First-principles data

According to r²SCAN+rVV10, initially adsorbate-free monoclinic ZrO2(-111) after uptake of 10.5 HBr per nm² (1.33 nm² cell) (remark: a rebuilt layer, which a real surface needn't reach; from a provisional projection) has a mean Br-Zr ICOHP (added Br bonded to 1 Zr) of -3.11 eV and a mean Br-Zr bond order ICOBI (added Br bonded to 1 Zr) of 0.58.